compound, space group, system, observed, method, result
La4Pt2SiGe5, Fmm2, -, -, DFT (PBEsol), bulk modulus 92 GPa
Ru3Ti, Pm-3m, -, -, WC, lowest optical phonon at the zone centre (negative if imaginary) 145.3 cm⁻¹
GaInZn4O7, P63/mmc, (0001) plane strained biaxially by -2.4%, "GaInZn4O7 (amorphous): optical gap = 2.85 eV (298 K, nominal target composition, film Zn content differs, Tauc plot)", DD-r2SCANH, theoretical band gap 3.8 eV
CuNiTe, F-43m, at a pressure of 10 GPa, -, r2SCAN meta-GGA, density of states within about 0.2 eV of the Fermi level 0.449 states/eV per atom; mean Fermi velocity 6.826 10⁵ m/s